Calculated properties

Cu2O(100) with 5.6 bridging OH per nm² (a model of copper's native oxide), H2O adsorbed on a full inhibitor layer of butanethiol (bound by BuSH + OH* → C4H9S* + H2O; 5.6 per nm²), 1.43 nm² cell, gas at 10 Pa
functional: transition-state theory on r²SCAN+rVV10
remark: this method missed its lab check on layers' densities and losses
log10 θeq of the intact molecule at 250 °C, neglecting reactions: -8.0

Ru (0001), bare, tetrakis(dimethylamido)hafnium adsorbed on a full inhibitor layer of methanethiol (bound by MeSH → CH3S* + ½ H2; 6.3 per nm²), less one molecule per cell,, 1.57 nm² surface unit cell, gas-phase pressure of 10 Pa
functional: transition-state theory on r²SCAN+rVV10
remark: not checked against measurements; the inhibitors move aside, over an unknown barrier; with estimated vibrations
log10 θeq of the intact molecule at 250 °C, neglecting reactions: -11.2

bare TiN(100), MoO2Cl2 adsorbed on a full inhibitor layer of butyltrihydroxysilane (bound by Si(nBu)(OH)3 → SiC4H11O3* + ½ H2; 5.6 per nm²), 1.78 nm² cell, gas at 10 Pa
functional: transition-state theory on r²SCAN+rVV10
remark: not checked against measurements; with estimated vibrations
log10 θeq of the intact molecule at 400 °C, neglecting reactions: -10.4

amorphous Al2O3 with 7.2 OH per nm², MoOF4 adsorbed on a full inhibitor layer of acetic acid (bound by AcOH + OH* → C2H3O2* + H2O; 5.4 per nm²), less one molecule per cell,, 1.11 nm² cell, gas at 10 Pa
functional: transition-state theory on r²SCAN+rVV10
remark: not checked against measurements; a better pose may have been missed; one patch of a glass that a learned potential made; the reference layer relaxed to a lower form; the slab has a lower form; with estimated vibrations
log10 θeq of the intact molecule at 400 °C, neglecting reactions: -6.3

amorphous SiO2 with 4.1 Si-CH3 per nm², (dimethylamino)trimethylsilane adsorbed, 1.45 nm² cell, gas at 10 Pa
functional: transition-state theory on ωB97M-V//r²SCAN+rVV10
remark: not checked against measurements; one patch of a glass that a learned potential made; the slab may have a lower form
log10 θeq of the intact molecule at 250 °C, neglecting reactions: -7.3

amorphous Si3N4 with surface densities of 4.3 NH2 and 4.3 NH per nm², tricarbonyl(1,3-cyclohexadiene)ruthenium adsorbed on a full inhibitor layer of acetic acid (bound by AcOH + NH2* → C2H3O2* + NH3; 4.3 per nm²), less one molecule per cell,, 1.16 nm² surface unit cell, gas-phase pressure of 10 Pa
functional: transition-state theory on ωB97M-V//r²SCAN+rVV10
remark: not checked against measurements; one patch of a glass that a learned potential made; the slab has a lower form; with estimated vibrations
log10 θeq of the intact molecule at 250 °C, neglecting reactions: -6.4

bare C54-phase TiSi2(001), tetrakis(dimethylamido)hafnium adsorbed on a full inhibitor layer of trimethoxy(propyl)silane (bound by Si(nPr)(OMe)3 → SiC5H13O2* + CH3O*; 1.3 per nm²), 1.57 nm² surface unit cell, gas-phase pressure of 10 Pa
functional: transition-state theory on optB88-vdW//r²SCAN+rVV10
remark: not checked against measurements; the slab has a lower form; with estimated vibrations
log10 θeq of the intact molecule at 250 °C, neglecting reactions: -6.3

W (110), bare, CF3COOH adsorbed, 1.13 nm² surface unit cell, gas-phase pressure of 10 Pa
functional: transition-state theory on optB88-vdW//r²SCAN+rVV10
remark: not checked against measurements
log10 θeq of the intact molecule at 250 °C, neglecting reactions: 0.0